DFT results

Calculations on S_{Sb} (site 2 of 3) in Ga3In4Sb7 (space group R3) (1 out of 14) with DFT-r2SCAN yield an a of 11.85 Å, a unit cell dimension c of 11.06 Å, a ⟨d⟩ from the doped site to its 4 NNs of 2.627 Å and a ΔV_atom/V_atom of -0.655 %.

Calculations on ScVO3 (space group R3c) with PBEsol+DMFT yield a largest paramagnetic-state d-shell local moment at long times of 1.919 μ_B and a largest equal-time local magnetic moment of any d shell of 2.137 μ_B.

With DFT-r2SCAN, we obtain for neutral V_{Cr} in CrMnNb2 (space group P4/mmm) (supercell size: 32 atoms) a mean radial shift ⟨Δr⟩ of the defect's first neighbours (negative if inward) of -0.054 Å and a maximum host-atom displacement of 0.054 Å.

Calculations on the (100) facet of Ni2SiSr (space group Pmmn) (slab thickness = 7.9 Å) with DFT-HSE06 (remark: doubtful) yield a near-Fermi-level density of states (DOS, window half-width ≈ 0.2 eV) of 0.297 states/eV per atom.